DFT results

clean (110) surface of tungsten, F atom (bonded to Si) of intact adsorbed SiF4, surface concentration Γ = 0.88 nm⁻² by r2SCAN+rVV10 (remark: partly dissociated, with a bond stretched by over 18%; at best metastable, as a reacted form is lower) → fluorine–silicon bond length 1.58 Å, vertical distance above the highest heavy atom of the adsorbate-free surface 3.7 Å
4H-silicon carbide (space group #186), fluorine–vacancy defect pair (F(C)–V(Si)), 4H polytype, -3 charge state, C1 symmetry by PBEsol at r2SCAN's lattice → bond length r(F–Si) in the defect centre 1.642 Å
alpha-quartz silicon dioxide (space group #154), fluorine–tin defect pair (F(O)–Sn(Si)), q = +1, point group C1 by HSE06 at r2SCAN's lattice → bond length r(F–Si) in the defect centre 1.584 Å
hydrogen-passivated Si(111) surface with one H per outermost Si atom, F atom (bonded to Si of the surface; one of 2 alike) of reacted ClF3 (split into ClF (with no bond to the surface) and 2 × F (on Si)), surface concentration Γ = 0.87 nm⁻² by r2SCAN+rVV10 (remark: other products may be lower) → r(F_ads–Si_surf) 1.61 Å, vertical distance above the highest heavy atom of the adsorbate-free surface 1.6 Å
CoSi₂(111) (bare, Si-Co-Si termination), F atom (bonded to Si of the surface; one of 3 alike) of reacted SF6 (split into F3S (on Co) and 3 × F (on Si)), surface concentration Γ = 0.91 nm⁻² by r2SCAN+rVV10 (remark: other products may be lower) → r(F_ads–Si_surf) 1.62 Å, vertical distance above the highest heavy atom of the adsorbate-free surface 1.7 Å
zircon-type hafnium orthosilicate, fluorine incorporated on the oxygen sublattice (F(O)), defect charge +1, Cs point symmetry by HSE06 at r2SCAN's lattice → bond length r(F–Si) in the defect centre 1.671 Å
bare β-Si3N4(10-10), F atom (bonded to Si of the surface) of reacted HF (split into F (on Si) and H (on N)), coverage 0.76 per nm² by r2SCAN+rVV10 (remark: other products may be lower) → r(F_ads–Si_surf) 1.58 Å, vertical distance above the highest heavy atom of the adsorbate-free surface 2.0 Å
clean NiSi(010) surface (indexed in Pnma with b as the shortest axis), F atom (bonded to Si of the surface) of reacted WF6 (split into F5W (on Si) and F (on Si)), surface concentration Γ = 0.89 nm⁻² by r2SCAN+rVV10 (remark: the thin slab distorts; the surface is metastable, as it has a lower form; other products may be lower) → r(F_ads–Si_surf) 1.60 Å, vertical distance above the highest heavy atom of the adsorbate-free surface 1.5 Å
TiSi₂(001) (Strukturbericht C54, clean surface), F atom (bonded to Si and Ti of the surface; one of 2 alike) of reacted octafluorocyclobutane (split into F (on Ti), C4F5 (on Ti) and 2 × F (on Si and Ti)), surface concentration Γ = 0.64 nm⁻² by r2SCAN+rVV10 (remark: the thin slab distorts; the surface is metastable, as it has a lower form; other products may be lower) → r(F_ads–Si_surf) 1.77 Å, r(F_ads–Ti_surf) 2.18 Å, vertical distance above the highest heavy atom of the adsorbate-free surface 1.4 Å
clean (110) surface of molybdenum, F atom (in F3Si; bonded to Si) of reacted SiF4 (split into F3Si (on Mo) and F (on Mo)), surface concentration Γ = 0.89 nm⁻² by r2SCAN+rVV10 (remark: other products may be lower) → fluorine–silicon bond length 1.59 Å, vertical distance above the highest heavy atom of the adsorbate-free surface 3.6 Å
pristine surface of amorphous InGaZnO₄, F atom (bonded to Si, and to Zn of the surface) of intact adsorbed SiF4, surface concentration Γ = 0.86 nm⁻² by r2SCAN+rVV10 (remark: one small patch, and a learned potential made the glass) → fluorine–silicon bond length 1.73 Å, r(F_ads–Zn_surf) 1.99 Å, vertical distance above the highest heavy atom of the adsorbate-free surface 0.2 Å
amorphous Al₂O₃ surface at a coverage of 7.2 OH per nm², F atom (bonded to Si, and to Al of the surface) of intact adsorbed SiMe3F, surface concentration Γ = 0.90 nm⁻² by r2SCAN+rVV10 (remark: one small patch, and a learned potential made the glass; the surface is metastable, as it has a lower form) → fluorine–silicon bond length 1.67 Å, r(F_ads–Al_surf) 1.98 Å, vertical distance above the highest heavy atom of the adsorbate-free surface -0.1 Å